First-principles data

Al(N(CH3)2)2(EtCp) adsorbate on the Al/Ru-terminated RuAl(110) surface
functional: detailed balance with unit sticking on r2SCAN+rVV10//rev-vdW-DF2
remark: the same calculation in rev-vdW-DF2 missed its lab check on binding energies; an adsorbate's ring lies on the surface, and has nearly left its metal; the slab's lower magnetic state isn't used
log10 k_des (s⁻¹) at 200 °C: -25.8
log10 k_des (s⁻¹) at 300 °C: -17.3
log10 k_des (s⁻¹) at 400 °C: -11.4

amorphous InGaZnO4 with 6.9 OH per nm², band of the symmetric Si-H stretch of SiH2 bonded to two O (one mode per cell) at the reacting site after the step O-SiH2(NEt2)* + H2O → O-SiH2(OH)* + HNEt2 (earlier: SiH2(NEt2)2 binds at O-H and loses NEt2 as HNEt2), 1.2 nm² cell
functional: PBEsol
remark: such values missed their lab check in r2SCAN+rVV10; one small patch, and a learned potential made the glass; the product may have lower forms
vibrational frequency in the harmonic approximation: 2074 1/cm